Computed values

Formula; Symmetry; System; Functional; Ionization potential [eV]
CdHgZn2Te4; Cm; (010) surface, 4.4 Å film; PBEsol; 5.49